Computed values

Cu3Au-type MnPt3 by GGA-PBE (remark: without LO-TO splitting) -> highest-frequency Γ mode without LO–TO splitting 198 1/cm
ordered Ga0.5Al0.5As (space group R3m), -2.4% biaxial strain in the (0001) plane by GGA-PBEsol (remark: without LO-TO splitting) -> highest-frequency Γ mode without LO–TO splitting 380 1/cm
NiGa4 (space group I4/mmm) by GGA-PBEsol (remark: without LO-TO splitting) -> highest-frequency Γ mode without LO–TO splitting 246 1/cm
ordered CaZnS1.5Se0.5 (space group P3m1) by GGA-PBE (remark: without LO-TO splitting) -> highest-frequency Γ mode without LO–TO splitting 333 1/cm